Simulation summary

AlH(CH<sub>3</sub>)Cl* → Al(CH<sub>3</sub>)Cl* + H* on Al/Rh-terminated RhAl(110) by harmonic transition-state theory on RPBE//rev-vdW-DF2 -> log₁₀ of the forward rate constant k<sub>f</sub> (s⁻¹) at 200 °C 13.0, log₁₀ of the forward rate constant k<sub>f</sub> (s⁻¹) at 300 °C 13.0, log₁₀ of the forward rate constant k<sub>f</sub> (s⁻¹) at 400 °C 13.0, lg(k<sub>rev</sub>/s⁻¹) at 300 °C, site-normalised, unit coverages 12.9, log₁₀ of the surface reaction probability per collision from the gas phase at 300 °C 0.0
ALD surface step H<sub>2</sub>* + Br* → HBr* + H* on Mo(110) with 3.6 nm⁻² of preadsorbed Br, 1.12 nm² cell by harmonic transition-state theory on r2SCAN+rVV10//rev-vdW-DF2 (remark: the same calculation in rev-vdW-DF2 missed its lab check on clean surfaces' barriers; no saddle was found on the path) -> log10 of the forward reaction rate per site in s⁻¹ at unit coverages and 200 °C -7.4, log10 of the forward reaction rate per site in s⁻¹ at unit coverages and 300 °C -3.7, log10 of the forward reaction rate per site in s⁻¹ at unit coverages and 400 °C -1.1, lg(k<sub>rev</sub>/s⁻¹) at 300 °C, site-normalised, unit coverages 8.2
the reaction CH2NCH* → CH2NC* + H* on N-terminated ε-TaN(10-11) by harmonic transition-state theory on r2SCAN+rVV10//rev-vdW-DF2 (remark: the same calculation in rev-vdW-DF2 missed its lab check on barriers; the barrier may be too low, as DFT didn't follow the whole path) -> log₁₀ of the forward rate constant k<sub>f</sub> (s⁻¹) at 200 °C 0.2, log₁₀ of the forward rate constant k<sub>f</sub> (s⁻¹) at 300 °C 2.5, log₁₀ of the forward rate constant k<sub>f</sub> (s⁻¹) at 400 °C 4.1, lg(k<sub>rev</sub>/s⁻¹) at 300 °C, site-normalised, unit coverages 4.4
splitting of CHCCHCHC* into co-products CCHCHC* and CH* on the (111) face of nickel by harmonic transition-state theory on rev-vdW-DF2 (remark: this method missed its lab check on barriers) -> log₁₀ of the forward rate constant k<sub>f</sub> (s⁻¹) at 200 °C 1.4, log₁₀ of the forward rate constant k<sub>f</sub> (s⁻¹) at 300 °C 3.4, log₁₀ of the forward rate constant k<sub>f</sub> (s⁻¹) at 400 °C 4.8, lg(k<sub>rev</sub>/s⁻¹) at 300 °C, site-normalised, unit coverages 6.7
the reaction Al(N(CH3)2)* → Al* + N(CH3)2* on Al-terminated Al3Ta(110) by harmonic transition-state theory on RPBE//rev-vdW-DF2 -> log₁₀ of the forward rate constant k<sub>f</sub> (s⁻¹) at 200 °C 11.2, log₁₀ of the forward rate constant k<sub>f</sub> (s⁻¹) at 300 °C 11.7, log₁₀ of the forward rate constant k<sub>f</sub> (s⁻¹) at 400 °C 12.0, lg(k<sub>rev</sub>/s⁻¹) at 300 °C, site-normalised, unit coverages 7.7
the reaction C2H6* → 2 CH3* on Si-terminated CoSi2(111) by harmonic transition-state theory on r2SCAN+rVV10//rev-vdW-DF2 (remark: the same calculation in rev-vdW-DF2 missed its lab check on barriers; only an estimate, as no saddle converged) -> log₁₀ of the forward rate constant k<sub>f</sub> (s⁻¹) at 200 °C -12.2, log₁₀ of the forward rate constant k<sub>f</sub> (s⁻¹) at 300 °C -7.9, log₁₀ of the forward rate constant k<sub>f</sub> (s⁻¹) at 400 °C -4.8, lg(k<sub>rev</sub>/s⁻¹) at 300 °C, site-normalised, unit coverages -11.9, log₁₀ of the surface reaction probability per collision from the gas phase at 300 °C -20.1
surface reaction CH<sub>3</sub>C_ads → CH<sub>3</sub>_ads + C<sub>ads</sub> at the Ni/Si-terminated (111) surface of NiSi by harmonic transition-state theory on optB88-vdW//rev-vdW-DF2 (remark: the same calculation in rev-vdW-DF2 missed its lab check on barriers) -> log₁₀ of the forward rate constant k<sub>f</sub> (s⁻¹) at 200 °C -9.6, log₁₀ of the forward rate constant k<sub>f</sub> (s⁻¹) at 300 °C -5.6, log₁₀ of the forward rate constant k<sub>f</sub> (s⁻¹) at 400 °C -2.9
loss of the cyclic C(CHCH<sub>3</sub>)CHCHCHCH ligand from adsorbed Rh(cyclo-C(CHCH<sub>3</sub>)CHCHCHCH) to the Rh(211) surface, leaving Rh* by harmonic transition-state theory on rev-vdW-DF2 (remark: this method missed its lab check on barriers; close to its periodic image, so may depend on the cell's size) -> log₁₀ of the forward rate constant k<sub>f</sub> (s⁻¹) at 200 °C 8.1, log₁₀ of the forward rate constant k<sub>f</sub> (s⁻¹) at 300 °C 9.0, log₁₀ of the forward rate constant k<sub>f</sub> (s⁻¹) at 400 °C 9.6, lg(k<sub>rev</sub>/s⁻¹) at 300 °C, site-normalised, unit coverages 9.6
HCHO* → HCO* + H* on Al/Ni-terminated NiAl(110) by harmonic transition-state theory on rev-vdW-DF2 (remark: this method missed its lab check on barriers) -> log₁₀ of the forward rate constant k<sub>f</sub> (s⁻¹) at 200 °C 7.0, log₁₀ of the forward rate constant k<sub>f</sub> (s⁻¹) at 300 °C 8.2, log₁₀ of the forward rate constant k<sub>f</sub> (s⁻¹) at 400 °C 9.0, lg(k<sub>rev</sub>/s⁻¹) at 300 °C, site-normalised, unit coverages 8.6, log₁₀ of the surface reaction probability per collision from the gas phase at 300 °C -0.1
SiF<sub>4</sub>* dissociation to SiF<sub>3</sub>* + F* over the hexagonal MoSi<sub>2</sub>(10-11) surface with Si termination by harmonic transition-state theory on RPBE//rev-vdW-DF2 -> log₁₀ of the forward rate constant k<sub>f</sub> (s⁻¹) at 200 °C -0.3, log₁₀ of the forward rate constant k<sub>f</sub> (s⁻¹) at 300 °C 1.9, log₁₀ of the forward rate constant k<sub>f</sub> (s⁻¹) at 400 °C 3.3, lg(k<sub>rev</sub>/s⁻¹) at 300 °C, site-normalised, unit coverages 3.3, log₁₀ of the surface reaction probability per collision from the gas phase at 300 °C -14.0
dissociation of adsorbed Al(CH<sub>3</sub>)<sub>3</sub> into adsorbed Al(CH<sub>3</sub>)<sub>2</sub> and CH<sub>3</sub> on Cu-precovered, Al-terminated θ-CuAl<sub>2</sub>(001) (21.9 Cu/nm²), 1.46 nm² cell by harmonic transition-state theory on r2SCAN+rVV10//rev-vdW-DF2 (remark: the same calculation in rev-vdW-DF2 missed its lab check on clean surfaces' barriers; the surface itself rearranges; the layer rearranges into a lower form than its reference; an adsorbed state may be short-lived; the layer has a lower arrangement that the search missed; the barrier may be too high, as the path starts above the reactants' lowest state; counts from the reactant's rearranged layer; the top may be too high, as its layer is in a higher form than the reactant's; the layer is metastable) -> log₁₀ of the forward rate constant k<sub>f</sub> (s⁻¹) at 200 °C 8.5, log₁₀ of the forward rate constant k<sub>f</sub> (s⁻¹) at 300 °C 9.3, log₁₀ of the forward rate constant k<sub>f</sub> (s⁻¹) at 400 °C 9.8
the reaction IrF6* → IrF5* + F* on Al/Ir-terminated IrAl(110) by harmonic transition-state theory on optB88-vdW//rev-vdW-DF2 (remark: the same calculation in rev-vdW-DF2 missed its lab check on barriers; the surface itself rearranges; it probably has a faster way to split) -> log₁₀ of the forward rate constant k<sub>f</sub> (s⁻¹) at 200 °C 12.5, log₁₀ of the forward rate constant k<sub>f</sub> (s⁻¹) at 300 °C 12.5, log₁₀ of the forward rate constant k<sub>f</sub> (s⁻¹) at 400 °C 12.6, lg(k<sub>rev</sub>/s⁻¹) at 300 °C, site-normalised, unit coverages -6.3, log₁₀ of the surface reaction probability per collision from the gas phase at 300 °C 0.0
reaction Ru(C2H5)Cp(CO)2* → Ru(C2H4)Cp(CO)2* + H* on Ru(0001) precovered with 7.5 H per nm², 1.59 nm² cell by harmonic transition-state theory on RPBE//rev-vdW-DF2 (remark: may be too fast, as any rise to the separated fragments isn't counted) -> log₁₀ of the forward rate constant k<sub>f</sub> (s⁻¹) at 200 °C 4.3, log₁₀ of the forward rate constant k<sub>f</sub> (s⁻¹) at 300 °C 5.8, log₁₀ of the forward rate constant k<sub>f</sub> (s⁻¹) at 400 °C 6.9, log10(reaction probability per collision from the gas) at 300 °C, site blocking by the layer ignored -13.6
conversion of adsorbed CCCH<sub>2</sub>O and adsorbed oxygen into adsorbed CCCHO and adsorbed OH on Cu(111) by harmonic transition-state theory on r2SCAN+rVV10//rev-vdW-DF2 (remark: the same calculation in rev-vdW-DF2 missed its lab check on barriers) -> log10 of the forward reaction rate per site in s⁻¹ at unit coverages and 200 °C 4.3, log10 of the forward reaction rate per site in s⁻¹ at unit coverages and 300 °C 5.8, log10 of the forward reaction rate per site in s⁻¹ at unit coverages and 400 °C 6.8, lg(k<sub>rev</sub>/s⁻¹) at 300 °C, site-normalised, unit coverages 1.8
ligand loss from W((CH<sub>3</sub>)<sub>3</sub>CN)(N(CH<sub>3</sub>)<sub>2</sub>)* to give W(N(CH<sub>3</sub>)<sub>2</sub>)* and (CH<sub>3</sub>)<sub>3</sub>CN* on W(110) by harmonic transition-state theory on optB88-vdW//rev-vdW-DF2 (remark: the same calculation in rev-vdW-DF2 missed its lab check on barriers; an earlier saddle may be higher; the saddle is mainly another motion than the bond's breaking) -> log₁₀ of the forward rate constant k<sub>f</sub> (s⁻¹) at 200 °C 5.8, log₁₀ of the forward rate constant k<sub>f</sub> (s⁻¹) at 300 °C 7.0, log₁₀ of the forward rate constant k<sub>f</sub> (s⁻¹) at 400 °C 7.8, lg(k<sub>rev</sub>/s⁻¹) at 300 °C, site-normalised, unit coverages 8.4
the reaction N(CH3)2* → CH3NCH2* + H* on Si-terminated NiSi2(111) by harmonic transition-state theory on rev-vdW-DF2 (remark: this method missed its lab check on barriers) -> log₁₀ of the forward rate constant k<sub>f</sub> (s⁻¹) at 200 °C 3.5, log₁₀ of the forward rate constant k<sub>f</sub> (s⁻¹) at 300 °C 5.1, log₁₀ of the forward rate constant k<sub>f</sub> (s⁻¹) at 400 °C 6.2, lg(k<sub>rev</sub>/s⁻¹) at 300 °C, site-normalised, unit coverages 9.9
loss of one H atom from adsorbed Ir(CH<sub>2</sub>CHCH<sub>2</sub>)(CO)<sub>3</sub> to the Ir(111) surface, leaving Ir(CH<sub>2</sub>CCH<sub>2</sub>)(CO)<sub>3</sub>* and H* by harmonic transition-state theory on r2SCAN+rVV10//rev-vdW-DF2 (remark: the same calculation in rev-vdW-DF2 missed its lab check on barriers; a bond is so stretched that an adsorbate may be little more than its pieces; a ligand is bound by another atom than usual; the barrier may be far too high, as the path may not begin at the reactant's lowest pose; it probably has a faster way to split) -> log₁₀ of the forward rate constant k<sub>f</sub> (s⁻¹) at 200 °C 10.6, log₁₀ of the forward rate constant k<sub>f</sub> (s⁻¹) at 300 °C 11.1, log₁₀ of the forward rate constant k<sub>f</sub> (s⁻¹) at 400 °C 11.5
TiBr<sub>3</sub>_ad → TiBr<sub>2</sub>_ad + Br_ad on Al-terminated γ-TiAl (110) by harmonic transition-state theory on RPBE//rev-vdW-DF2 (remark: may include the slab's own magnetism) -> log₁₀ of the forward rate constant k<sub>f</sub> (s⁻¹) at 200 °C 10.1, log₁₀ of the forward rate constant k<sub>f</sub> (s⁻¹) at 300 °C 10.5, log₁₀ of the forward rate constant k<sub>f</sub> (s⁻¹) at 400 °C 10.8, lg(k<sub>rev</sub>/s⁻¹) at 300 °C, site-normalised, unit coverages 11.6
dissociation of adsorbed CN into C and N adatoms on the Al-terminated RuAl(100) surface by harmonic transition-state theory on optB88-vdW//rev-vdW-DF2 (remark: the same calculation in rev-vdW-DF2 missed its lab check on barriers) -> log₁₀ of the forward rate constant k<sub>f</sub> (s⁻¹) at 200 °C -10.1, log₁₀ of the forward rate constant k<sub>f</sub> (s⁻¹) at 300 °C -6.4, log₁₀ of the forward rate constant k<sub>f</sub> (s⁻¹) at 400 °C -3.8, lg(k<sub>rev</sub>/s⁻¹) at 300 °C, site-normalised, unit coverages 1.5
reaction SiH3Cl* → SiH2Cl* + H* on Si-terminated ZrSi2(021) (axes c < a < b) by harmonic transition-state theory on RPBE//rev-vdW-DF2 (remark: DFT didn't follow the whole path) -> log₁₀ of the forward rate constant k<sub>f</sub> (s⁻¹) at 200 °C 8.3, log₁₀ of the forward rate constant k<sub>f</sub> (s⁻¹) at 300 °C 9.0, log₁₀ of the forward rate constant k<sub>f</sub> (s⁻¹) at 400 °C 9.4, lg(k<sub>rev</sub>/s⁻¹) at 300 °C, site-normalised, unit coverages 0.2, log₁₀ of the surface reaction probability per collision from the gas phase at 300 °C -7.6
SiCl<sub>2</sub>I(ads) → SiClI(ads) + Cl(ads) on Si-terminated Mo<sub>3</sub>Si(110) by harmonic transition-state theory on RPBE//rev-vdW-DF2 -> log₁₀ of the forward rate constant k<sub>f</sub> (s⁻¹) at 200 °C 9.0, log₁₀ of the forward rate constant k<sub>f</sub> (s⁻¹) at 300 °C 9.7, log₁₀ of the forward rate constant k<sub>f</sub> (s⁻¹) at 400 °C 10.2, lg(k<sub>rev</sub>/s⁻¹) at 300 °C, site-normalised, unit coverages 10.4
the reaction SiHN(C(CH3)(NCH3))(CH3)* → Me-amd* + SiH* on Ni-terminated δ-Ni2Si(100) (axes b < a < c), Me-amd: N,N'-dimethylacetamidinate by harmonic transition-state theory on RPBE//rev-vdW-DF2 -> log₁₀ of the forward rate constant k<sub>f</sub> (s⁻¹) at 200 °C 5.2, log₁₀ of the forward rate constant k<sub>f</sub> (s⁻¹) at 300 °C 6.5, log₁₀ of the forward rate constant k<sub>f</sub> (s⁻¹) at 400 °C 7.5, lg(k<sub>rev</sub>/s⁻¹) at 300 °C, site-normalised, unit coverages 8.1
the reaction CH* → C* + H* on Pt(111) by harmonic transition-state theory on RPBE//rev-vdW-DF2 -> log₁₀ of the forward rate constant k<sub>f</sub> (s⁻¹) at 200 °C -0.1, log₁₀ of the forward rate constant k<sub>f</sub> (s⁻¹) at 300 °C 2.2, log₁₀ of the forward rate constant k<sub>f</sub> (s⁻¹) at 400 °C 3.9, lg(k<sub>rev</sub>/s⁻¹) at 300 °C, site-normalised, unit coverages 6.4
decomposition of adsorbed Mo(HBr)(NH) to adsorbed Mo(NH) and HBr over the Mo/N-terminated (001) surface of β-Mo<sub>2</sub>N by harmonic transition-state theory on optB88-vdW//rev-vdW-DF2 (remark: the same calculation in rev-vdW-DF2 missed its lab check on barriers) -> log₁₀ of the forward rate constant k<sub>f</sub> (s⁻¹) at 200 °C 9.6, log₁₀ of the forward rate constant k<sub>f</sub> (s⁻¹) at 300 °C 10.2, log₁₀ of the forward rate constant k<sub>f</sub> (s⁻¹) at 400 °C 10.5
dissociation of adsorbed SiCl<sub>2</sub>N(CH<sub>3</sub>)<sub>2</sub> into adsorbed SiClN(CH<sub>3</sub>)<sub>2</sub> and an adsorbed Cl atom on Si-terminated PtSi(011) (axes b < a < c) by harmonic transition-state theory on RPBE//rev-vdW-DF2 -> log₁₀ of the forward rate constant k<sub>f</sub> (s⁻¹) at 200 °C 6.0, log₁₀ of the forward rate constant k<sub>f</sub> (s⁻¹) at 300 °C 7.3, log₁₀ of the forward rate constant k<sub>f</sub> (s⁻¹) at 400 °C 8.2, lg(k<sub>rev</sub>/s⁻¹) at 300 °C, site-normalised, unit coverages 3.1
Hf(NH<sub>3</sub>)Cl<sub>2</sub>* → HfCl<sub>2</sub>* + NH<sub>3</sub>* on Hf/N-terminated HfN(100) by harmonic transition-state theory on optB88-vdW//rev-vdW-DF2 (remark: the same calculation in rev-vdW-DF2 missed its lab check on barriers; the program warned about an electronic state) -> log₁₀ of the forward rate constant k<sub>f</sub> (s⁻¹) at 200 °C 4.4, log₁₀ of the forward rate constant k<sub>f</sub> (s⁻¹) at 300 °C 5.9, log₁₀ of the forward rate constant k<sub>f</sub> (s⁻¹) at 400 °C 6.9, lg(k<sub>rev</sub>/s⁻¹) at 300 °C, site-normalised, unit coverages 5.7